Task: estimate the DFT-LDA result for a substitutional niobium impurity at the tantalum site (6-fold site) in Zr<sub>2</sub>Ta<sub>4</sub>C<sub>5</sub>Si (Pm) (substitution level 1/8).
Answer: electronic DOS in a window of about ±0.4 eV centered on the Fermi energy 0.316 states/eV per atom

Task: estimate the r²SCAN+SOC result for La<sub>2</sub>Pd<sub>2</sub>Sn(100) surface (P4/mbm) (11.7 Å thick film).
Answer: WF 2.56 eV